Calculated properties

| formula | system | theory | remark | result |
|---|---|---|---|---|
| hydrogenated amorphous silicon carbonitride (SiCN:H) with 39% H (modelled as Si36N22C28H54) | reaction Si-H + H2 → Si-H + H2 of one molecule with one Si-H bond, at one 1.46 Å bond picked for a low product, with the attacked Si bonded to 1 H and 3 N, and the leaving H to 1 Si, in the product | r2SCAN+rVV10 | the glass is a bond-switching model | QTAIM charge of the attacked Si center 3.00 e; net Bader charge on the reacting molecule's attacking H -0.70 e |
| ordinary-density a-SiO₂ constructed with a bond-switching algorithm | reaction Si-O + H2O → Si-OH + H-O of one molecule with one Si-O bond, encounter complex before reaction at one typical 1.6 Å bond, first shell of attacked Si: 4 O, of departing O: 2 Si, angle at O 156° | r2SCAN+rVV10 | the glass is a bond-switching model | QTAIM charge of the attacked Si center 3.27 e; partial charge (Bader) on the leaving O -1.63 e; AIM charge on the oxygen atom from the reactant molecule -1.27 e; AIM charge on the hydrogen atom being transferred 0.63 e |
| porous organosilicate glass (SiCOH) with a CH3:Si ratio of 2:3 (Si₂₇C₁₈O₄₅H₅₄ model) | reaction Si-CH3 + NH3 → Si-NH2 + CH4 of one molecule with one Si-CH3 bond, pristine host without the molecule, one typical scissile bond (1.84 Å), target Si bearing 3 O and 1 C, leaving-group C attached to 3 H and 1 Si at 109°, 111° and 112° to the scissile bond | r2SCAN+rVV10 | the glass is a bond-switching model | QTAIM charge of the attacked Si center 3.15 e; partial charge (Bader) on the leaving C -0.76 e |
| a-SiC:H with 42 at.% H (modeled as Si₄₀C₄₄H₆₀) | reaction Si-C + H2 → Si-H + H-C of one molecule with one Si-C bond, at one 1.94 Å bond picked for a low transition state, with the attacked Si bonded to 3 C and 1 Si, and the leaving C to 1 H and 3 Si at angles of 105°, 111° and 112° to the bond, at the transition state | r2SCAN+rVV10 | the glass is a bond-switching model; other bonds change too | QTAIM charge of the attacked Si center 2.06 e; partial charge (Bader) on the leaving C -1.81 e; net Bader charge on the reacting molecule's attacking H -0.37 e; AIM charge on the hydrogen atom being transferred 0.08 e |
| hydrogenated silicon nitride glass (SiN:H, H atomic fraction 20%) represented by Si₄₄N₆₂H₂₆ | reaction Si-H + H2S → Si-SH + H2 of one molecule with one Si-H bond, at one 1.47 Å bond picked for a low transition state, with the attacked Si bonded to 1 H and 3 N, and the leaving H to 1 Si, before the molecule comes | r2SCAN+rVV10 | the glass is a bond-switching model | QTAIM charge of the attacked Si center 2.96 e; partial charge (Bader) on the leaving H -0.66 e |